Computed values

| formula | symmetry | case | method | remark | E − E(C2 order, 38% unlike pairs) [meV per atom] |
|---|---|---|---|---|---|
| Hg3STe2 | C2 | C2 order with 48% unlike pairs | MS0 | doubtful: it includes the strain energy of another functional's geometry | 6.466 |